DFT results

SiH$_{3}$N(CH$_{3}$)$_{2}$ on Co/Si-terminated CoSi(100) + 3.2 Me-amd/nm² precoverage, 1.56 nm² cell, Me-amd: N,N'-dimethylacetamidinate; rev-vdW-DF2 (remark: it may split as it lands; the layer has a lower arrangement that the search missed); shortest bond from adsorbate Si to surface Co: 2.33 Å; shortest bond from adsorbate Si to surface Si: 2.60 Å; shortest bond from adsorbate H to surface Co: 1.54 Å; longest C-N bond length within the adsorbate: 1.45 Å; N-Si bond length within the adsorbate: 1.77 Å; longest Si-H bond length within the adsorbate: 1.75 Å